DFT results

The reaction [C6H5O3P]H* + Hf(NMe2)4 → [C6H5O3P]Hf(NMe2)3* + HNMe2 (Hf(NMe2)4 = tetrakis(dimethylamido)hafnium) at a full inhibitor layer of phenylphosphonic acid (bound by PhPO3H2 + OH* → PC6H5O3* + H* + H2O; 3.3 per nm²) on a-HfO$_{2}$ with an OH site density of 6.7 sites/nm² (slab cell with a surface area of 1.19 nm²) was studied in r2SCAN+rVV10 (remark: not checked against measurements; one patch of a glass that a learned potential made), where its reaction energy from the separated reactants to the adsorbed products equals -0.72 eV.